Computed values

When gaseous Mo(allyl)(CO)⁺ (quintet, cation of: (allyl)(carbonyl)molybdenum) is calculated with ωB97X-D3(BJ) (remark: a ground state's spin is unsure), the shortest Mo–C bond length (central atom to ligand) is 2.184 angstrom, the longest center-to-ligand Mo–C distance is 2.324 angstrom and the C-Mo-allyl angle is 129 degrees.
We ran ωB97X-D3(BJ) on gaseous MoMe(CO)3 (name: tricarbonyl(methyl)molybdenum) and found that its shortest Mo–C bond length (central atom to ligand) is 1.963 angstrom, its longest center-to-ligand Mo–C distance is 2.129 angstrom, its smallest ∠(C–Mo–C) is 91 ° and its max. bond angle C-Mo-C is 124 °.
When gaseous MoCp(allyl)(CO)2 is calculated with PBE0-D3(BJ), the minimum Mo-C distance from the central atom to a ligand is 1.937 angstrom, the longest Mo–C distance from central atom to ligand is 2.394 angstrom, the IAO atomic charge at the Mo center is 0.64 e and the QTAIM charge on the central Mo is 1.33 e.
We ran ωB97X-D3(BJ) on gaseous MoMe(CO)⁺ (quintet, cation of: carbonyl(methyl)molybdenum) and found that its shortest Mo–C bond length (central atom to ligand) is 2.064 angstrom, its longest center-to-ligand Mo–C distance is 2.135 angstrom and its θ(C–Mo–C) is 94 °.
When gaseous Mo(EtCp)(CO)2(NO)⁺ (doublet, cation of: dicarbonyl(ethylcyclopentadienyl)(nitrosyl)molybdenum) is calculated with ωB97X-D3(BJ), the shortest Mo–C bond length (central atom to ligand) is 2.110 angstrom, the longest center-to-ligand Mo–C distance is 2.347 angstrom, the R_Mo–N is 1.804 angstrom, the θ(C–Mo–C) is 97 °, the smallest C-Mo-EtCp angle is 121 degrees and the largest C-Mo-EtCp angle is 122 degrees.
When gaseous Mo(PhEt)(CO)3 (PhEt: ethylbenzene) is calculated with PBE0-D3(BJ), the minimum Mo-C distance from the central atom to a ligand is 1.969 angstrom, the longest Mo–C distance from central atom to ligand is 2.358 angstrom, the IAO atomic charge at the Mo center is 0.34 e and the QTAIM charge on the central Mo is 1.20 e.
When gaseous MoCp(CO)2(NO)⁺ (doublet, cation of: dicarbonyl(cyclopentadienyl)(nitrosyl)molybdenum) is calculated with ωB97X-D3(BJ), the shortest Mo–C bond length (central atom to ligand) is 2.111 angstrom, the longest center-to-ligand Mo–C distance is 2.355 angstrom, the R_Mo–N is 1.804 angstrom, the θ(C–Mo–C) is 97 °, the C–Mo–Cp(centroid) is 122 ° and the smallest angle between Mo–C and Mo–N bonds at the same Mo atom is 91 °.
We ran ωB97X-D3(BJ) on gaseous MoCp(CO)2⁺ (triplet, cation of: dicarbonyl(cyclopentadienyl)molybdenum) (remark: a ground state's spin is unsure) and found that its shortest Mo–C bond length (central atom to ligand) is 2.062 angstrom, its longest center-to-ligand Mo–C distance is 2.332 angstrom, its θ(C–Mo–C) is 91 ° and its C–Mo–Cp(centroid) is 116 °.
We ran ωB97X-D3(BJ) on gaseous Mo(EtCp)(CO)2⁺ (singlet, rearranged, cation of: dicarbonyl(ethylcyclopentadienyl)molybdenum) (remark: a ground state's spin is unsure) and found that its d_min(Mo–C) is 1.982 angstrom.
We ran ωB97X-D3(BJ) on gaseous Mo(cod)(CO)4⁺ (doublet, cation of: tetracarbonyl(1,5-cyclooctadiene)molybdenum) and found that its shortest Mo–C bond length (central atom to ligand) is 2.064 angstrom, its longest center-to-ligand Mo–C distance is 2.395 angstrom, its smallest ∠(C–Mo–C) is 87 °, its max. bond angle C-Mo-C is 172 °, its smallest C-Mo-cod angle is 94 degrees and its largest C-Mo-cod angle is 133 degrees.
We ran ωB97X-D3(BJ) on gaseous Mo(iPrCp)H2 (name: dihydrido(isopropylcyclopentadienyl)molybdenum) and found that its shortest Mo–C bond length (central atom to ligand) is 2.290 angstrom, its longest center-to-ligand Mo–C distance is 2.389 angstrom, its distance from the molybdenum centre to a ligand hydrogen atom is 1.750 angstrom, its θ(H–Mo–H) is 94 ° and its H-Mo-iPrCp angle is 128 degrees.
When gaseous MoCp2F2⁻ (quartet, rearranged, anion of: bis(cyclopentadienyl)difluoromolybdenum) is calculated with ωB97X-D3(BJ), the d_min(Mo–C) is 2.310 angstrom and the d_min(Mo–F) is 1.982 angstrom.